Computed values

Compound, Space group, Method, Result
Ba4AsTe2Cl, "P2/m, no. 10", r2SCAN+rVV10 shifted to the HSE06 gap, static index of refraction (electronic only) 2.43; high-frequency dielectric constant 5.91; index of refraction at 589 nm 2.65; double refraction at long wavelengths 0.058; Δn at 589 nm 0.237; direct absorption edge (α = 1 μm⁻¹) 1.33 eV
Rb2YF5, "Pnma, no. 62", r2SCAN shifted to the HSE06 gap, static index of refraction (electronic only) 1.47; high-frequency dielectric constant 2.15; index of refraction at 589 nm 1.47; double refraction at long wavelengths 0.003; Δn at 589 nm 0.003; Abbe coefficient 100
CuZnMnSnSe4, "I-4, no. 82", r2SCAN+rVV10 shifted to the HSE06 gap, static index of refraction (electronic only) 4.14; high-frequency dielectric constant 17.1; index of refraction at 589 nm 2.86; double refraction at long wavelengths 1.493; Δn at 589 nm 0.627; direct absorption edge (α = 1 μm⁻¹) 0.61 eV
CsWCl6, "C2/c, no. 15", r2SCAN+U+rVV10 shifted to the HSE06 gap, static index of refraction (electronic only) 2.09; high-frequency dielectric constant 4.36; index of refraction at 589 nm 2.33; double refraction at long wavelengths 0.055; Δn at 589 nm 0.078; direct absorption edge (α = 1 μm⁻¹) 1.49 eV
K2Te3, "Pnma, no. 62", r2SCAN+rVV10 shifted to the HSE06 gap, static index of refraction (electronic only) 2.93; high-frequency dielectric constant 8.61; index of refraction at 589 nm 4.20; double refraction at long wavelengths 1.556; Δn at 589 nm 3.724; direct absorption edge (α = 1 μm⁻¹) 1.80 eV
BaSrGdNbO6, "P-1, no. 2", r2SCAN shifted to the HSE06 gap, static index of refraction (electronic only) 2.04; high-frequency dielectric constant 4.17; index of refraction at 589 nm 2.09; double refraction at long wavelengths 0.015; Δn at 589 nm 0.016; Abbe coefficient 32
FeAs4, C2/c, r2SCAN shifted to the HSE06 gap, static index of refraction (electronic only) 4.05; high-frequency dielectric constant 16.4; index of refraction at 589 nm 4.91; double refraction at long wavelengths 0.180; Δn at 589 nm 0.062; direct absorption edge (α = 1 μm⁻¹) 1.64 eV
Rb3CePm2S6, "C2/m, no. 12", r2SCAN+rVV10 shifted to the HSE06 gap, static index of refraction (electronic only) 2.00; high-frequency dielectric constant 4.00; index of refraction at 589 nm 2.05; double refraction at long wavelengths 0.085; Δn at 589 nm 0.098; Abbe coefficient 25